DFT results

When KMn2Cl7 in Cmmm is calculated with r2SCAN (remark: not the ground state), the net magnetic moment μ is 0.8 Bohr magnetons per atom.
When Fe2Co3Zn in P-3m1 is calculated with PBEsol, the formation energy is -0.1 eV atom⁻¹.